{"compound": "gas-phase reaction GeCl4(AsH3) → GeCl4 + AsH3", "method": "PBE0-D3(BJ)", "remark": "a ligand is only loosely held", "reactant Ge-As distance to the leaving group [Å]": 4.136, "Wiberg-Mayer bond order to the leaving group (total)": 0.00, "Σq_Bader over the atoms of the leaving ligand, reactant state [e]": 0.01, "electronic bond dissociation energy without fragment relaxation [kJ mol⁻¹]": 10}